First-principles data

Within r2SCAN on HSE06 geometries, an Al–B defect pair (Al$_\text{Si}$–B$_\text{C}$) in 4H-SiC (P6$_3$mc, no. 186) (4H polytype, charge -1, spin 1/2, on the hexagonal site of Si and the quasi-cubic site of C, about Cs symmetry, nucleus: C with 3 Si at 1.85 Å and 1 Al at 1.96 Å, 3.29 Å from the atom with the most spin) is found to have an atomic spin population (Voronoi partitioning) of 0.031 electrons. A Ga–Te defect pair (Ga$_\text{As}$–Te$_\text{As}$) in GaAs (charge 0, spin 1/2, about Cs symmetry, nucleus: Ga with 1 Ga at 2.39 Å, 2 As at 2.44 Å and 1 Te at 2.77 Å, 2.39 Å from the atom with the most spin) was studied in PBEsol on HSE06 geometries, where its atomic spin population (Voronoi partitioning) equals 0.039 electrons. Within hybrid DFT (HSE06), a Sr–W defect pair (Sr$_\text{Hf}$–W$_\text{Hf}$) in monoclinic HfO$_2$ (charge -2, spin 1, about C1 symmetry, nucleus: W with 7 O at 1.95 to 2.24 Å, part of the defect and with the most spin) is found to have an atomic spin population (Voronoi partitioning) of 1.486 electrons, a spin-up minus spin-down s occupation in the atom's PAW sphere of 0.070 electrons, a p-projected spin magnetization within the atom's PAW sphere of 0.005 electrons, a d-orbital spin population in the atom's PAW sphere of 1.411 electrons and a f component of the site's PAW-sphere spin magnetisation of 0.001 electrons. Within PBEsol on HSE06 geometries, F on O's site next to Y on Hf's site in HfSiO4 (I41/amd) (charge +1, spin 1/2, about Cs symmetry, nucleus: Si with 4 O at 1.60 to 1.69 Å, 1.69 Å from the atom with the most spin) is found to have an atomic spin population (Voronoi partitioning) of -0.007 electrons. An Al–W defect pair (Al$_\text{Hf}$–W$_\text{Hf}$) in ordered Hf$_{0.5}$Zr$_{0.5}$O$_2$ (Pc, no. 7) (polar orthorhombic phase, Hf and Zr in alternate (001) planes, charge -1, spin 1, about C1 symmetry, nucleus: W with 7 O at 1.98 to 2.31 Å, part of the defect and with the most spin) was studied in hybrid DFT (HSE06), where its atomic spin population (Voronoi partitioning) equals 1.514 electrons, its spin-up minus spin-down s occupation in the atom's PAW sphere equals 0.070 electrons, its p-projected spin magnetization within the atom's PAW sphere equals 0.005 electrons, its d-orbital spin population in the atom's PAW sphere equals 1.452 electrons and its f component of the site's PAW-sphere spin magnetisation equals 0.001 electrons. A S–N defect pair (S$_\text{Si}$–N$_\text{i}$) in Si (charge 0, spin 1/2, about Cs symmetry, nucleus: Si with 1 S at 2.30 Å and 3 Si at 2.34 to 2.35 Å, 3.9 Å from the atom with the most spin) was studied in PBEsol on HSE06 geometries (remark: the cell is far too small for this state), where its atomic spin population (Voronoi partitioning) equals 0.056 electrons. Within r2SCAN on HSE06 geometries, a Mg–Li defect pair (Mg$_\text{Si}$–Li$_\text{i}$) in quartz (SiO$_2$) (P3$_2$21, no. 154) (charge +1, spin 1, about C2 symmetry, nucleus: Si with 4 O at 1.60 to 1.63 Å, 3.69 Å from the atom with the most spin, mean of 2 alike) (remark: the ground state is unsure) is found to have an atomic spin population (Voronoi partitioning) of -0.001 electrons.